Simulation summary

PET-OMAD-S (machine-learned potential) predicts that the (0001) surface of hexagonal La2O3 (space group P-3m1) (6.0 Å film) has an E_surf of 0.51 J/m2.
PET-OMat-S (machine-learned potential) predicts that Mn substituting for Sn in SnGe5 (space group P3m1) (1 in 4) has a substitution energy of 1.10 eV.
DFT-r2SCAN predicts that the WTiO4(001) surface (space group P-421m, no. 113) (11.6 Å thick film) has a calculated energy gap of 0.00 eV.
PBE+D3(BJ) predicts that the MgLi2(100) surface (space group Cmcm, no. 63) (12.2 Å thick film) has a WF of 3.61 eV.
Measurements on GaN (P63mc) find an electron affinity of 4.1 eV. DFT-r2SCAN gives the cubic GaN(110) surface (8.0 Å thick film) an electron affinity of 4.22 eV.
Measurements on Nb2O5 (phase not stated) find an electron affinity of 4.25 eV (from conduction band minimum versus vacuum). HSE06@PBE predicts that the Nb2O5(010) surface (space group Pmmn, no. 59) (19.3 Å thick film) has an electron affinity of 3.93 eV.
DFT-PBEsol predicts that the Be(11-20) surface (space group P63/mmc, no. 194) (13.6 Å thick film) has a N(E) within ~0.2 eV of EF of 0.083 states/eV per atom.
As measured, BeSe (F-43m) has a band gap of 4.2 eV. DFT-PBEsol gives B3 BeSe a calculated energy gap of 2.46 eV.
DFT-PBEsol gives the YSc2N3(10-10) surface (space group P-3m1, no. 164) (5.6 Å thick film) an average nearest-neighbor distance of 2.021 angstrom, a geometric slab thickness excluding atomic radii of 4.153 angstrom and a min. internuclear distance of 1.977 angstrom.
DFT-PBE gives the (110) surface of CoNiAl2 (space group P4/mmm) (6.0 Å film) (remark: doubtful: it includes the strain energy of another functional's geometry) an E_surf of 1.80 J/m2.
PET-MAD-S 1.6 (machine-learned potential) predicts that substitutional Lu on the Y site in YGe3 (space group C2/c, no. 15) (1 out of 8) has a substitution energy of 0.28 eV.
r²SCAN+D3(BJ)-ATM gives the neutral Te vacancy in a sheet of TiSTe (biaxial strain ε∥ = +3%, cell size 36 atoms) (remark: doubtful) a WF of 5.16 eV.